First-principles data

Crystal & Space group & Case & Method & Result \\
\hline
wurtzite ZnO & P6_3mc & +1.5% (0001) biaxial strain & GGA-PBEsol & strain perpendicular to the (0001) plane -1.588 % \\
GaAlAs2 & P-4m2 & -3% biaxial strain in the (001) plane & GGA-PBEsol & cell parameter a 3.895 Å; c 11.63 Å; volumetric mass density 4.639 g/cm3; ⟨dNN⟩ 2.429 Å; d_min(Al–first shell) 2.433 Å; distance from aluminum to the furthest atom in its first coordination sphere 2.435 Å \\